{"formula": "rhombohedral potassium lanthanum sulfide (KLaS2)", "sg": "R-3m, No. 166", "xc": "r2SCAN+SOC", "electron effective mass m* [m₀]": 0.66}
{"formula": "tetragonal Cs3TcO4", "sg": "I-42m, No. 121", "xc": "hybrid DFT (HSE06)", "electron effective mass m* [m₀]": 1.02}
{"formula": "SnPtS4", "sg": "P3m1", "case": "-1% biaxial strain in the (0001) plane", "xc": "DFT (LDA)", "electron effective mass m* [m₀]": 0.53}
{"formula": "orthorhombic Ag2AsOF5", "sg": "Imm2, No. 44", "xc": "hybrid DFT (HSE06)", "electron effective mass m* [m₀]": 0.55}
{"formula": "trigonal SiGeC2", "sg": "P3m1, No. 156", "case": "at p = 2 GPa", "xc": "GFN1-xTB (tight binding)", "electron effective mass m* [m₀]": 0.78}
{"formula": "CsRbBr2F4", "sg": "R-3m", "xc": "DFT (LDA)", "remark": "doubtful: it relaxed to a cell whose proportions differ from the given one's by over 8%", "electron effective mass m* [m₀]": 1.36}
{"formula": "Ca3Lu3As2PS3", "sg": "Cm", "xc": "r2SCAN+D3(BJ)", "remark": "doubtful", "electron effective mass m* [m₀]": 0.28}
{"formula": "Mg2SiS4", "sg": "P-3m1", "case": "+2% uniaxial strain along [11-20], other dimensions held", "xc": "hybrid DFT (HSE06)", "electron effective mass m* [m₀]": 0.32}